{"formula": "Mg₄PoSe₃", "sg": "P6̄m2", "xc": "r2SCAN+rVV10", "magnetic moment [Bohr magnetons per atom]": 0.00}
{"formula": "Y₃Ru₄Al₁₂ intermetallic", "sg": "P6₃/mmc", "case": "(101̄0) surface plane", "xc": "r²SCAN", "remark": "on the YAl2 side of (10−10), next to Ru and Y", "E_a(N₂* dissociation, r2SCAN) [eV]": 1.50, "dissociative adsorption barrier of gas-phase N₂ (r2SCAN) [eV]": 0.12, "r2SCAN transition-state energy for N₂ dissociation [eV]": 0.12}
{"formula": "CsCuAu₄ intermetallic", "sg": "Cmmm", "xc": "r²SCAN", "bulk modulus [GPa]": 72}
{"formula": "Sc₆Al₂N (scandium aluminum nitride)", "sg": "Fm3̄m", "xc": "r²SCAN", "volume [Å^3/atom]": 19.4}